crystal; symmetry; system; measured; theory; remark; result
Mg2Ag2Ga2Se5I; Cm; middle pair; -; r2SCAN; -; "lattice parameter a 11.66 Å; lattice parameter b 8.959 Å; lattice parameter c 13.81 Å; shortest I–I distance 6.138 Å"
Hf3Zr3TiN7; I4mm; C dopant on a N site (site 5 of 7), C doping level: 7.14%; -; HSE06; -; mean density of states in a window of roughly ±0.4 eV centred on EF 0.276 states/eV per atom
LaTaO4; I41/a; (001) surface, 8.6 Å film; -; N12-SX; -; conduction band minimum below the vacuum level 1.79 eV
ScTaS4; P2/m; sheet, 3 layers; -; LDA; -; conduction band minimum below the vacuum level 6.18 eV
VNi(110); P4/mmm; 10.6 Å thin film; -; LDA; -; work function φ 4.55 eV
CdSn4Se5; I4/m; (100) surface, 9.3 Å film; -; HISS; doubtful: it includes the strain energy of another functional's geometry; specific surface energy 0.20 J m-2
V3CrMn; C2/c; Cu dopant on a Mn site, substituted fraction x = 1/6; -; r2SCAN; -; substitution energy 0.87 eV
RhNi4Cu4; I4/mmm; -; -; PBEsol; -; "polycrystalline shear wave velocity 2.833 km/s; elastic Debye temperature θD 423.4 K"
LaNiSb; P63/mmc; Pb dopant on a Sb site, substituted fraction x = 1/8; -; mBEEF; -; mean density of states in a window of roughly ±0.4 eV centred on EF 0.526 states/eV per atom
Ag3Cu7; P4mm; -; -; MACE-MPA-0 (machine-learned potential); -; bulk modulus B 110 GPa
BaCd(110); Pm-3m; 5.9 Å thin film; -; HSE06; doubtful: it includes the strain energy of another functional's geometry; specific surface energy 0.41 J m-2
Si4C(110); I41/amd; 9.9 Å thin film; Si0.8C0.2 (alloy, amorphous): band gap 2.0 eV (film, plasma-deposited from SiH4 and C2H4); PBEsol; -; computed bandgap 0.00 eV
TaNb5As2P4; P1; neutral As-on-Nb antisite defect (site 5 of 5), 48 atoms per supercell; -; PBEsol; -; computed occupied-unoccupied gap 0.000 eV
TiTa2W8; -; (001) surface slab, ca. 14 Å thick, in the ordered crystal's own setting, outermost W sites occupied by Mo; -; v2-sregTM; -; work function φ 3.93 eV
Sr2CuSi; R3m; (11-20) surface, 6.2 Å film; -; r2SCAN; -; work function φ 2.81 eV
In3GaNAs3(010); Cm; 4.0 Å thin film; -; r2SCAN; -; specific surface energy 0.40 J m-2